DFT results

Within r2SCAN meta-GGA, the neutral Vac_Bi defect in KP2BiS6 [P21] (calculated in a cell of 40 atoms) is found to have a net spin magnetic moment per cell of 1 μB and a highest spin moment of any atom of 0.242 μB. Within vdW-DF3-opt2, AuAg2InSn [Fmm2] (remark: doubtful: it includes the strain energy of another functional's geometry) is found to have a ΔH_mix relative to AuAg2In2 (I4mm) and AuAg2Sn2 (I4mm) of 13.48 meV per atom. Within HSE06 hybrid DFT, the (100) Hf2Au2In surface [P42/mnm] (film thickness 11.2 Å) (remark: doubtful: it includes the strain energy of another functional's geometry) is found to have an E_surf of 1.85 J/m². Within r2SCAN meta-GGA, Cs4RuO4 [I4/m] (remark: not the ground state) is found to have a volume of 24.6 Å^3/atom. Within DFT (PBEsol), Pd8SnPb3 [Pm] is found to have an avg. distance from Sn to its 10 NNs of 2.795 Å and an avg. distance from Pb to its 10 NNs of 2.851 Å. Within r²SCAN+rVV10, the N_O defect (3-fold site) in Na2CoSnO4 [P2/m] (1 of 16 replaced) is found to have a computed largest energy gap near the Fermi level of 0.709 eV and a computed electronic gap between occupied and empty levels of 0.414 eV. Within r2SCAN meta-GGA, the neutral Vac_Sc defect in ScAu4 [C2/m] (calculated in a cell of 30 atoms) (remark: doubtful: the average over energy may be far from the value at the Fermi level itself, and can even change the other way) is found to have an electronic density of states near the Fermi level (within about 0.4 eV) of 0.330 states/eV per atom. the (110) Hf2ZrC3 surface [I4/mmm] (film thickness 9.3 Å) was studied in r²SCAN+SOC, where its work function Φ equals 3.96 eV. Within DD-RSH-CAM, Li4Zn2SiGeS8 [C2] is found to have a lowest photon energy hν with α ≥ 10 μm⁻¹ of 5.158 eV, a spectral reflectance at 589 nm of 13.80 %, a 589 nm refractive index of 2.182, a k at 589 nm of 0.000, a 193 nm refractive index of 3.265 and a k at 193 nm of 0.659. Within r²SCAN+SOC, the Sb_Pd defect in Pd (palladium) (1 of 27 replaced) is found to have an electronic density of states near the Fermi level (within about 0.4 eV) of 1.441 states/eV per atom. The Pb_Sb defect in Zr5FeSb3 [P63/mcm] (1 of 12 replaced) was studied in DFT (PBEsol), where its lattice constant a equals 8.554 Å, its cell length c equals 5.734 Å, its average distance from the dopant site to its 13 nearest neighbors equals 3.191 Å and its relative change in volume per atom equals 0.465 %. Within N12, the neutral Ni_Pt defect (4-fold site) in La2Pt3NiGa4 [P-4m2] (calculated in a cell of 30 atoms) is found to have an electronic density of states near the Fermi level (within about 0.4 eV) of 0.715 states/eV per atom. Within DFT (PBEsol), the neutral Rh_Y defect in YRh2Sn [P63/mmc] (32-atom cell, μ_i = μ_i(pure element)) is found to have a defect formation enthalpy ΔH_f of 2.86 eV. the (001) CoNi2Al2 surface [I4/mmm] (film thickness 21.5 Å) was studied in HSE06 hybrid DFT, where its electronic density of states near the Fermi level (within about 0.2 eV) equals 0.309 states/eV per atom. Within TPSSh, InAl3As3Sb [R3m] is found to have a computed largest energy gap near the Fermi level of 1.156 eV and a computed electronic gap between occupied and empty levels of 1.156 eV. Within DFT (PBEsol), Li2Ga2SeTe3 [C2] (remark: doubtful) is found to have an electron band mass of 0.22 m0. Within rVV10, a 2D sheet of GeBi2S2Te2 [R3m] (2-layer) (remark: doubtful) is found to have a work function Φ of 4.10 eV. The Ga_Cu defect in Cu3N (copper(I) nitride) [Pm-3m] (1 of 24 replaced) was studied in r2SCAN meta-GGA, where its substitutional energy equals 0.50 eV. Within MS1, Sc2MoSi2 [P4/mbm] (remark: doubtful: it includes the strain energy of another functional's geometry) is found to have an enthalpy of formation of -0.57 eV per atom. Sc2Ni6Si [P-3m1] was studied in SG4, where its electronic density of states near the Fermi level (within about 0.2 eV) equals 0.557 states/eV per atom. Within DFT (PBEsol), the Sb_S defect (site 5 of 5) in Mg3Zn5S5Te3 [P3m1] (1 of 15 replaced) (remark: doubtful) is found to have a net spin magnetic moment per cell of 0.302 μB and a highest spin moment of any atom of 0.048 μB. Ga2AlAs3 [R3] was studied in r2SCAN meta-GGA, where its lattice constant a equals 6.924 Å and its cell length c equals 19.77 Å. the (001) SrZnCl4 surface [I41/a] (film thickness 10.7 Å) was studied in r2SCAN meta-GGA, where its E_vac − E_VBM equals 7.91 eV. The Re_Co defect in Co3Si [P63/mmc] (1 of 18 replaced) was studied in mBEEF, where its electronic density of states near the Fermi level (within about 0.4 eV) equals 0.907 states/eV per atom. the (100) Mn4Co3Ni surface [I4/mmm] (film thickness 4.0 Å) was studied in r2SCAN meta-GGA, where its E_surf equals 2.35 J/m². The Ga_V defect in inverse trirutile WV2O6 (1 of 8 replaced) was studied in HSE06 hybrid DFT, where its electronic density of states near the Fermi level (within about 0.4 eV) equals 0.000 states/eV per atom, its net spin magnetic moment per cell equals 14 μB and its highest spin moment of any atom equals 1.649 μB. The (010) surface of InAu2SnBi [C2/m] (8.9 Å film) was studied in DFT-LDA, where its work function Φ equals 4.44 eV. Within r²SCAN+D3(BJ)-ATM, the (10-10) Mg4Pd2Ag3 surface [P-3m1] (film thickness 3.9 Å) is found to have an E_surf of 1.32 J/m². the (001) YRuO3 surface [Pnma] (film thickness 5.1 Å) was studied in HSE06 hybrid DFT, where its total magnetic moment per atom equals 0.60 μ_B/atom. Within r2SCAN meta-GGA, a 2D sheet of Hf3S3Se2Te is found to have an electron affinity χ of 4.86 eV. A neutral N vacancy in RbAg3CdC6N6 [P312] (34-atom cell) was studied in HSE06 hybrid DFT (remark: doubtful), where its computed largest energy gap near the Fermi level equals 1.714 eV. Within HSE06 hybrid DFT, the In_Hg defect in Ag2HgSnSTe3 [Cm] (1 of 4 replaced) is found to have a computed largest energy gap near the Fermi level of 0.202 eV and a computed electronic gap between occupied and empty levels of 0.000 eV.